{"compound": "atomic N on Co(0001)-(1×1)-H (H in fcc hollows)", "system": "surface concentration 1.19E14 cm-2", "method": "rev-vdW-DF2", "remark": "at best metastable, as a reacted form is lower in r2SCAN+rVV10", "shortest interfacial N-Co bond, adsorbate N to substrate Co [Å]": 1.77}